Computed values

We ran r²SCAN on a dilute Si solute in MoRu3 in P-6m2 (remark: it replaces Mo) and found that its heat of solution at saturation is 0.31 eV and its change of volume is -3.0 Å³ per solute atom.

When the dilute limit of Ga doping in SrAu<sub>2</sub>Si<sub>2</sub> in I4/mmm, no. 139 is calculated with r²SCAN (remark: it replaces Si), the heat of solution at saturation is 0.08 eV and the change of volume is 4.1 Å³ per solute atom.

We ran r²SCAN on the dilute limit of Sc doping in trititanium aluminide in Pmmn, no. 59 (remark: it replaces Ti) and found that its heat of solution at saturation is 0.35 eV and its change of volume is 6.7 Å³ per solute atom.

We ran r²SCAN on the dilute limit of Ga doping in Ir<sub>3</sub>Ge<sub>7</sub> in Im-3m, no. 229 (remark: it replaces Ge) and found that its heat of solution at saturation is -0.08 eV and its change of volume is -0.4 Å³ per solute atom.

We ran r²SCAN on the dilute limit of Mn doping in CuAu-type NiPt (remark: it replaces Ni) and found that its heat of solution at saturation is 0.19 eV, its change of volume is 3.6 Å³ per solute atom and its solute moment is 3.8 μB.

We ran r²SCAN on the dilute limit of Pd doping in antiperovskite Sc<sub>3</sub>InN in Pm-3m, no. 221 (remark: it replaces In) and found that its heat of solution at saturation is 0.01 eV and its change of volume is -4.5 Å³ per solute atom.

We ran r²SCAN on the dilute limit of Cu doping in cubic SrNbO<sub>3</sub> (remark: it replaces Nb) and found that its heat of solution at saturation is 2.53 eV and its change of volume is -0.9 Å³ per solute atom.

We ran r²SCAN on a dilute oxygen-for-nitrogen substitution in AlTiN<sub>2</sub> in P4/mmm, no. 123 and found that its heat of solution at saturation is 1.02 eV and its change of volume is 0.8 Å³ per solute atom.

When the dilute limit of Cu doping in B2 iron rhodium is calculated with r²SCAN (remark: it replaces Fe), the heat of solution at saturation is -0.09 eV and the change of volume is -0.7 Å³ per solute atom.

We ran r²SCAN on the dilute limit of Ga doping in hexagonal tungsten carbide (remark: it replaces W) and found that its heat of solution at saturation is 4.45 eV and its change of volume is 0.7 Å³ per solute atom.

When the dilute limit of La doping in hexagonal tantalum disilicide is calculated with r²SCAN (remark: it replaces Ta), the heat of solution at saturation is 5.15 eV, the change of volume is 20.2 Å³ per solute atom and the strongest binding with a neighbouring vacancy is 1.60 eV.

We ran r²SCAN on a dilute B solute on Si's site in Zr2Fe3Si in P63/mmc and found that its heat of solution at saturation is 1.81 eV and its change of volume is -7.5 Å³ per solute atom.

We ran r²SCAN on a dilute Ba solute in Mo3Pd2N in P4132 (remark: it replaces Mo) and found that its heat of solution at saturation is 5.98 eV and its change of volume is 16.0 Å³ per solute atom.

When the dilute limit of Au doping in Ta<sub>2</sub>Ge in Pnma, no. 62 is calculated with r²SCAN (remark: it replaces Ge), the heat of solution at saturation is 0.63 eV and the change of volume is 4.4 Å³ per solute atom.

When the dilute limit of Cu doping in β-Mn-type Mo<sub>3</sub>Co<sub>2</sub>N is calculated with r²SCAN (remark: it replaces Co), the heat of solution at saturation is -0.03 eV and the change of volume is 0.8 Å³ per solute atom.

When a dilute Al solute in NbRuP in Pnma is calculated with r²SCAN (remark: it replaces P), the heat of solution at saturation is 1.21 eV and the change of volume is 4.5 Å³ per solute atom.

When a dilute oxygen-for-carbon substitution in V<sub>3</sub>GeC in Cmcm, no. 63 is calculated with r²SCAN, the heat of solution at saturation is 0.95 eV and the change of volume is -0.5 Å³ per solute atom.

We ran r²SCAN on the dilute limit of In doping in δ-tantalum mononitride in Fm-3m, no. 225 (remark: it replaces Ta) and found that its heat of solution at saturation is 1.62 eV and its change of volume is 9.0 Å³ per solute atom.

When the dilute limit of Ca doping in 2H Cu<sub>3</sub>Al martensite is calculated with r²SCAN (remark: it replaces Al), the heat of solution at saturation is 1.72 eV and the change of volume is 12.8 Å³ per solute atom.

When the dilute limit of Rh doping in Hf<sub>2</sub>PdSb<sub>3</sub> in P-4m2, no. 115 is calculated with r²SCAN (remark: it replaces Pd), the heat of solution at saturation is 1.03 eV and the change of volume is -1.9 Å³ per solute atom.

We ran r²SCAN on the dilute limit of Sb doping in Zr<sub>3</sub>CuO in Cmcm, no. 63 (remark: it replaces Cu) and found that its heat of solution at saturation is 0.68 eV and its change of volume is 9.9 Å³ per solute atom.

We ran r²SCAN on the dilute limit of Al doping in Ti<sub>7</sub>VN<sub>8</sub> in Fm-3m, no. 225 (remark: it replaces Ti) and found that its heat of solution at saturation is 0.80 eV and its change of volume is -1.9 Å³ per solute atom.

We ran r²SCAN on a dilute Si solute in B2 CoGa in Pm-3m (remark: it replaces Ga) and found that its heat of solution at saturation is 0.05 eV and its change of volume is -2.3 Å³ per solute atom.

When the dilute limit of Al doping in C15 TiCo<sub>2</sub> in Fd-3m, no. 227 is calculated with r²SCAN (remark: it replaces Ti), the heat of solution at saturation is 0.48 eV and the change of volume is -1.8 Å³ per solute atom.

We ran r²SCAN on the dilute limit of Bi doping in MgNi<sub>3</sub>B<sub>2</sub> in P6<sub>4</sub>22, no. 181 (remark: it replaces Mg) and found that its heat of solution at saturation is 2.01 eV and its change of volume is 8.0 Å³ per solute atom.

When the dilute limit of Sn doping in half-Heusler MnAuSb is calculated with r²SCAN (remark: it replaces Sb), the heat of solution at saturation is -0.26 eV and the change of volume is -1.7 Å³ per solute atom.

We ran r²SCAN on the dilute limit of Ru doping in YMgCu<sub>4</sub> in F-43m, no. 216 (remark: it replaces Cu) and found that its heat of solution at saturation is 0.24 eV and its change of volume is 1.4 Å³ per solute atom.

When a dilute Sc solute in Y3Rh in Pnma is calculated with r²SCAN (remark: it replaces Y), the heat of solution at saturation is 0.16 eV and the change of volume is -6.4 Å³ per solute atom.

When a dilute Ni solute in ScAg2Al in Fm-3m is calculated with r²SCAN (remark: it replaces Ag), the heat of solution at saturation is 0.80 eV and the change of volume is -7.6 Å³ per solute atom.

When the dilute limit of Ta doping in ε-Ag<sub>3</sub>Sn is calculated with r²SCAN (remark: it replaces Ag), the heat of solution at saturation is 1.58 eV and the change of volume is 0.2 Å³ per solute atom.

When the dilute limit of Co doping in Zr<sub>3</sub>Al<sub>3</sub>C<sub>5</sub> in P6<sub>3</sub>/mmc, no. 194 is calculated with r²SCAN (remark: it replaces Al), the heat of solution at saturation is 1.93 eV, the change of volume is -1.4 Å³ per solute atom and the solute moment is 1.9 μB.

When the dilute limit of Ga doping in Hf<sub>3</sub>Ge<sub>2</sub> in P4/mbm, no. 127 is calculated with r²SCAN (remark: it replaces Ge), the heat of solution at saturation is 0.10 eV and the change of volume is 0.7 Å³ per solute atom.